First-principles data

crystal  space group  system  theory  electronic DOS in a window of about ±0.4 eV centered on the Fermi energy [states/eV per atom]
Pd3CuZn2  P4/mmm  neutral Cu vacancy, 24-atom cell  DFT-LDA  0.282